Computed values

| Compound | Symmetry | Case | Theory | Remark | Result |
|---|---|---|---|---|---|
| monoclinic HfO2 | P21/c | Rh on Hf's site, charge 0, spin 1/2, about C1 symmetry, nucleus: O with 3 Hf at 2.15 to 2.30 Å and 1 Rh at 2.17 Å, 2.17 Å from the atom with the most spin | DFT-HSE06 | - | principal ¹⁷O hyperfine value (smallest in size) -2.95 MHz; principal ¹⁷O hyperfine value (middle in size) -3.75 MHz; principal ¹⁷O hyperfine value (largest in size) -10.4 MHz; core-polarization part of the isotropic ¹⁷O hyperfine coupling 0.92 MHz |
| 4H-SiC | P63mc | Mg on Si's site next to Ti on Si's site, 4H polytype, charge -1, spin 1/2, on the quasi-cubic site of Si and the quasi-cubic site of Si, about C1 symmetry, nucleus: C with 4 Si at 1.88 to 1.90 Å, 2.88 Å from the atom with the most spin | PBEsol on HSE06 geometries | - | isotropic ¹³C hyperfine coupling a 8.90 MHz; axial ¹³C hyperfine coupling b (A∥ = a + 2b) 6.13 MHz; net spin on the atom (in its Voronoi cell) 0.057 electrons |
| Ta3N5 | Cmcm | Sc on Ta's site, on the 4c site with 6 N neighbours at a mean 2.08 Å | DD-RSH-CAM | a lower state may be missing | lowest stable charge -2 e |
| α-quartz silica | - | germanium substituting for silicon complexed with tin substituting for silicon, charge -1, spin 1/2, about C1 symmetry, nucleus: O with 1 Si at 1.59 Å and 1 Sn at 2.02 Å, 2.02 Å from the atom with the most spin | r2SCAN on HSE06 geometries | a lower, rearranged state exists | net spin on the atom (in its Voronoi cell) 0.157 electrons |
| HfSiO4 | I41/amd | Cu on Hf's site, net spin 3 μB at charge 0 and 2 μB at charge -1 | DD-r2SCAN | the same atoms are lower as another defect; the spin is unsure | mass-weighted displacement ΔQ between the charge states (0/-1) 2.71 amu^½ Å; largest displacement of an atom between the charge states (0/-1) 0.15 Å |
| sellaite (magnesium fluoride) | - | barium substituting for magnesium | DFT-HSE06 | the host's gap may be too narrow | transition level above valence band (+1/0) 0.32 eV; transition level below conduction band (+1/0) 9.15 eV |
| a-InGaZnO (In:Ga:Zn = 3:2:1) | - | O atom (bonded to 2 In and 1 Ga; 3.81 Å from the defect) at interstitial H (charge +1; as a hydroxyl; nearest metals Ga at 2.4 Å, In at 2.6 Å, Ga at 2.7 Å, Ga at 3.1 Å and Ga at 3.2 Å) | DFT-r2SCAN | such values missed their lab check; a learned potential made the glass; includes a lasting rearrangement of the glass | quadrupole coupling C_Q of ¹⁷O 4.46 MHz; field-gradient asymmetry η 0.60 |
| interstitial O2 in an amorphous In–Ga–Zn oxide with atomic ratio In:Ga:Zn = 2:1:3 | - | adjacent to a void, where the charge 0 state is a triplet O2 molecule with one O bound to Zn (2.39 Å) and one bound to no metal | DFT-r2SCAN | a learned potential made the glass; not checked against measurements, and a related check on crystals missed; one site in one model; includes a lasting rearrangement of the glass | effective correlation energy U 0.02 eV |